RPBE//PBE0-D3(BJ) predicts that the gas-phase reaction Ru(dmpd)2 → Ru(CH3C(CH2)CHC(CH2)CH2) + CH3C(CH2)CH2C(CH2)CH3 (dmpd: 2,4-dimethylpentadienyl) (remark: not checked against measurements) has a heat of reaction, ΔH, at 298 K of 301.4 kJ/mol.